Simulation summary

crystal; theory; remark; electronic dielectric constant; static dielectric constant
non-crystalline ITZO (In:Sn:Zn = 81:11:8); r²SCAN+rVV10; a learned potential made the glass; 4.54; 15.2
non-crystalline Zr-Al-La-O (cation ratio Zr:Al:La = 51:37:12); r²SCAN+rVV10; a learned potential made the glass; 3.97; 17.6
non-crystalline Si-K-P-Na-O (cation ratio Si:K:P:Na = 50:30:12:8); r²SCAN+rVV10; a learned potential made the glass; 2.19; 6.32
non-crystalline IGTO (In:Ga:Sn = 58:30:12); r²SCAN+rVV10; a learned potential made the glass; 4.20; 14.6
non-crystalline InGaO3; r²SCAN+rVV10; a learned potential made the glass; 4.03; 14.9
non-crystalline indium-germanium-selenium (5 at.% In, 8 at.% Ge and 87 at.% Se); r²SCAN+rVV10; a learned potential made the glass; 7.84; 11.5
non-crystalline In-Sn-W-O (cation ratio In:Sn:W = 42:40:18); r²SCAN+rVV10; a learned potential made the glass; 4.25; 14.8
non-crystalline Hf-Al-Ti-Y-O (cation ratio Hf:Al:Ti:Y = 31:30:21:18); r²SCAN+rVV10; a learned potential made the glass; 4.10; 18.5
non-crystalline Zr-Sr-O (cation ratio Zr:Sr = 60:40); r²SCAN+rVV10; a learned potential made the glass; 3.90; 20.3
non-crystalline Hf23.2Si7.4Al4.6O58.3N6.5; r²SCAN+rVV10; a learned potential made the glass; 4.04; 15.9
non-crystalline Si24.9Ba10.9Al5.2B2.6O24.2N32.1; r²SCAN+rVV10; a learned potential made the glass; 3.35; 9.84
non-crystalline La-Ti-O (cation ratio La:Ti = 57:43); r²SCAN+rVV10; a learned potential made the glass; 4.48; 26.0
non-crystalline B20.3Si19.5O42.2N18.1; r²SCAN+rVV10; a learned potential made the glass; 2.52; 4.35
non-crystalline arsenic-selenium-sulfur (33 at.% As, 28 at.% Se and 39 at.% S); r²SCAN+rVV10; a learned potential made the glass; 6.28; 8.24
non-crystalline ITO (Sn:In = 53:47); r²SCAN+rVV10; a learned potential made the glass; 4.34; 15.0
non-crystalline Si26.3B8.7Ca2.6O50.5N11.9; r²SCAN+rVV10; "a learned potential made the glass; the cells have voids"; 2.50; 5.23
non-crystalline La-Hf-Zr-O (cation ratio La:Hf:Zr = 39:33:28); r²SCAN+rVV10; a learned potential made the glass; 4.39; 24.6
amorphous Bi16Nb15Te69 oxide; r²SCAN+rVV10; a learned potential made the glass; 4.73; 30.1
non-crystalline La-doped Ta2O5 (15 cation % La); r²SCAN+rVV10; a learned potential made the glass; 4.21; 20.2
non-crystalline Al-Ge-Zr-O (cation ratio Al:Ge:Zr = 48:40:12); r²SCAN+rVV10; a learned potential made the glass; 3.20; 9.97
non-crystalline Sn-In-Ga-Zn-O (cation ratio Sn:In:Ga:Zn = 39:24:21:16); r²SCAN+rVV10; a learned potential made the glass; 4.19; 14.4
amorphous Si79Al21 oxynitride with 32% N; r²SCAN+rVV10; a learned potential made the glass; 2.89; 6.38
non-crystalline Si-La-Zr-O (cation ratio Si:La:Zr = 67:20:13); r²SCAN+rVV10; a learned potential made the glass; 2.85; 9.84
non-crystalline Si-B-Ge-O (cation ratio Si:B:Ge = 50:39:11); r²SCAN+rVV10; "a learned potential made the glass; the cells have voids"; 2.24; 3.94